Computed values

| Formula | Symmetry | Functional | Formation energy [eV/atom] |
|---|---|---|---|
| PdNb2TeSe5 | Cm | rVV10 | -0.6 |